an isolated pair of neutral Mg and Ba atoms, lowest electronic state found, relative to the separate atoms
functional: scalar-relativistic r2SCAN
remark: not checked against measurements
interaction energy at a separation of 1.1 Å: 89.01 eV
interaction energy at a separation of 1.2 Å: 65.02 eV
interaction energy at a separation of 1.3 Å: 47.67 eV
interaction energy at a separation of 1.4 Å: 34.58 eV
interaction energy at a separation of 1.5 Å: 25.00 eV
interaction energy at a separation of 1.6 Å: 18.07 eV

amorphous oxide with a metal composition of In:Ga:Zn = 1:1:2, O atom (neighbours In at 2.03 Å (which has 5 O), In at 2.06 Å (4 O), Zn at 2.06 Å (5 O); 3.49 Å from the defect) at an O vacancy holding one H (charge 0; as H on metal; the missing O was bonded to 1 In and 2 Zn; nearest metals Zn at 1.8 Å, Zn at 2.2 Å, Zn at 2.8 Å, In at 3.0 Å and Zn at 3.3 Å)
functional: HSE06 on r2SCAN geometries
remark: not checked against measurements; a learned potential made the glass; it may ionize in a larger cell; this form is never the stable one in HSE06
¹⁷O Fermi contact term: -75.0 MHz
¹⁷O hyperfine principal value (smallest in magnitude): -57.0 MHz
principal ¹⁷O hyperfine coupling constant of intermediate magnitude: -58.0 MHz
largest-magnitude ¹⁷O A-tensor principal component: -109 MHz